| formula | method | energy from the start [eV] |
|---|---|---|
| Si: silicon with 3 N added and 1 Si removed, in charge state +1, structure b23367 | PBEsol | -1.34 |
| HfO2: monoclinic HfO2 with 2 Al added, and 2 Hf and 1 O removed, structure e1d2c3 | PBEsol | -0.66 |
| SiO2: α-quartz with 1 Al and 1 H added, and 2 O and 1 Si removed, in charge state +2, structure de08b8 | PBEsol | -1.67 |